Simulation summary

Q: What does RPBE at r²SCAN's lattice give for an Au substitutional adjacent to a C substitutional in diamond cubic elemental silicon (charge state +1, Cs symmetry, close to C3v)?
A: The mean C–Si distance over 3 neighbors of the defect C atom in a 64-site cell with one k-point is 1.959 Å.